First-principles data

r²SCAN run on nitrogen on the oxygen site near the interface of a-SiO2 on a-InGaZnO4, 0.3 Å deep in the a-SiO2 layer measured from interface 1, bonded to 1 In, 1 Si and 1 Zn (remark: one site in one model; includes a wider rearrangement of the stack; not converged with the cell's size; an unsure charge correction; its depth differs with its charge; the same calculation in HSE06 missed its lab check) finished: ε(+5/+1) − E_VBM, a-InGaZnO4 = 0.83 eV
HISS run on O vacancy with added N near the amorphous Al2O3/amorphous InGaZnO4 interface, z = 6.6 Å into amorphous InGaZnO4, with z = 0 at interface 2 (remark: one site in one model; a metastable level in HSE06; the glass itself may hold the carrier; the defect moves or rebonds away from this site; includes a wider rearrangement of the stack; an unsure charge correction; its depth differs with its charge; the same calculation in HSE06 missed its lab check) finished: ε(+3/+2) − E_VBM, a-InGaZnO4 = 2.94 eV